Computed values

Within r2SCAN, InAg2 in Cmcm, No. 63 is found to have an unscreened Drude ħω_p of 7.92 eV, a smallest principal Drude plasma energy ħω_p of 7.57 eV, a lowest plasmon energy of 8.58 eV, a localised surface plasmon Q factor (−ε1/ε2) for 633 nm light of 0.59, a solar-weighted absorptance of an optically thick sample of 24 % and a T_lum (film thickness 10 nm) of 22 %.
AuCo2Si4 in R-3m, No. 166 was studied in r2SCAN, where its unscreened Drude ħω_p equals 5.71 eV, its smallest principal Drude plasma energy ħω_p equals 2.63 eV, its lowest plasmon energy equals 19.27 eV, its localised surface plasmon Q factor (−ε1/ε2) for 633 nm light equals 0.09, its solar-weighted absorptance of an optically thick sample equals 44 % and its T_lum (film thickness 10 nm) equals 41 %.
L10-ordered GaMn was studied in r2SCAN, where its unscreened Drude ħω_p equals 3.72 eV, its smallest principal Drude plasma energy ħω_p equals 3.20 eV, its lowest plasmon energy equals 16.27 eV, its solar-weighted absorptance of an optically thick sample equals 45 %, its T_lum (film thickness 10 nm) equals 27 % and its width of the photon-energy range with hyperbolic dispersion equals 0.00 eV.
Within r²SCAN+rVV10, SnHg2S in P2_1/m, No. 11 is found to have an unscreened Drude ħω_p of 3.00 eV, a smallest principal Drude plasma energy ħω_p of 2.06 eV, a lowest plasmon energy of 12.37 eV, a solar-weighted absorptance of an optically thick sample of 51 %, a T_lum (film thickness 10 nm) of 23 % and a width of the photon-energy range with hyperbolic dispersion of 0.00 eV.
Within r2SCAN, VTaP in P-62m, No. 189 is found to have an unscreened Drude ħω_p of 2.16 eV, a smallest principal Drude plasma energy ħω_p of 1.99 eV, a lowest plasmon energy of 22.27 eV, a solar-weighted absorptance of an optically thick sample of 40 %, a T_lum (film thickness 10 nm) of 13 % and a width of the photon-energy range with hyperbolic dispersion of 0.00 eV.
Within r2SCAN, ZnAu4Ca5 in P4/mmm, No. 123 is found to have an unscreened Drude ħω_p of 6.26 eV, a smallest principal Drude plasma energy ħω_p of 6.04 eV, a lowest plasmon energy of 10.88 eV, a localised surface plasmon Q factor (−ε1/ε2) for 633 nm light of 1.6, a solar-weighted absorptance of an optically thick sample of 29 % and a T_lum (film thickness 10 nm) of 61 %.
Ti4Mo3Pd in Pmmm was studied in r2SCAN, where its unscreened Drude ħω_p equals 5.44 eV, its smallest principal Drude plasma energy ħω_p equals 4.26 eV, its lowest plasmon energy equals 10.75 eV, its localised surface plasmon Q factor (−ε1/ε2) for 633 nm light equals 0.18, its solar-weighted absorptance of an optically thick sample equals 34 % and its T_lum (film thickness 10 nm) equals 20 %.
Ti2Pt9Sb in P4/mmm was studied in r2SCAN, where its unscreened Drude ħω_p equals 2.31 eV, its smallest principal Drude plasma energy ħω_p equals 1.76 eV, its solar-weighted absorptance of an optically thick sample equals 41 %, its T_lum (film thickness 10 nm) equals 10 %, its width of the photon-energy range with hyperbolic dispersion equals 0.00 eV and its absorptive part ε2 of the interband dielectric function averaged from 800 to 2500 nm equals 38.
Within r2SCAN, Ca2Rh2In3Sn in Cm is found to have an unscreened Drude ħω_p of 4.50 eV, a smallest principal Drude plasma energy ħω_p of 3.46 eV, a lowest plasmon energy of 12.51 eV, a localised surface plasmon Q factor (−ε1/ε2) for 633 nm light of 0.12, a solar-weighted absorptance of an optically thick sample of 41 % and a T_lum (film thickness 10 nm) of 35 %.
ZrRh4Zn2Si in P4/mmm was studied in r2SCAN, where its unscreened Drude ħω_p equals 3.36 eV, its smallest principal Drude plasma energy ħω_p equals 3.00 eV, its lowest plasmon energy equals 17.55 eV, its solar-weighted absorptance of an optically thick sample equals 46 %, its T_lum (film thickness 10 nm) equals 18 % and its width of the photon-energy range with hyperbolic dispersion equals 0.00 eV.
Within r2SCAN, AuPd2Mo in R-3m, No. 166 is found to have an unscreened Drude ħω_p of 6.65 eV, a smallest principal Drude plasma energy ħω_p of 4.83 eV, a lowest plasmon energy of 9.80 eV, a localised surface plasmon Q factor (−ε1/ε2) for 633 nm light of 0.36, a solar-weighted absorptance of an optically thick sample of 30 % and a T_lum (film thickness 10 nm) of 18 %.
PdRhNb2 in P4/mmm, No. 123 was studied in r2SCAN, where its unscreened Drude ħω_p equals 6.48 eV, its smallest principal Drude plasma energy ħω_p equals 6.09 eV, its lowest plasmon energy equals 12.10 eV, its localised surface plasmon Q factor (−ε1/ε2) for 633 nm light equals 0.38, its solar-weighted absorptance of an optically thick sample equals 33 % and its T_lum (film thickness 10 nm) equals 16 %.
Ca4Au2Bi5 in P2/m was studied in r²SCAN+rVV10, where its unscreened Drude ħω_p equals 5.29 eV, its smallest principal Drude plasma energy ħω_p equals 3.02 eV, its lowest plasmon energy equals 11.77 eV, its localised surface plasmon Q factor (−ε1/ε2) for 633 nm light equals 0.59, its solar-weighted absorptance of an optically thick sample equals 31 % and its T_lum (film thickness 10 nm) equals 33 %.
WNiB in Pnma was studied in r2SCAN, where its unscreened Drude ħω_p equals 3.23 eV, its smallest principal Drude plasma energy ħω_p equals 3.15 eV, its solar-weighted absorptance of an optically thick sample equals 44 %, its T_lum (film thickness 10 nm) equals 17 %, its width of the photon-energy range with hyperbolic dispersion equals 0.00 eV and its absorptive part ε2 of the interband dielectric function averaged from 800 to 2500 nm equals 31.
AlZn4Sr2Si3 in P-4m2, No. 115 was studied in r2SCAN, where its unscreened Drude ħω_p equals 4.23 eV, its smallest principal Drude plasma energy ħω_p equals 1.49 eV, its lowest plasmon energy equals 13.53 eV, its solar-weighted absorptance of an optically thick sample equals 47 %, its T_lum (film thickness 10 nm) equals 21 % and its width of the photon-energy range with hyperbolic dispersion equals 0.23 eV.
AuNiGe2 in P-3m1, No. 164 was studied in r2SCAN, where its unscreened Drude ħω_p equals 6.26 eV, its smallest principal Drude plasma energy ħω_p equals 4.74 eV, its lowest plasmon energy equals 17.78 eV, its localised surface plasmon Q factor (−ε1/ε2) for 633 nm light equals 0.42, its solar-weighted absorptance of an optically thick sample equals 33 % and its T_lum (film thickness 10 nm) equals 25 %.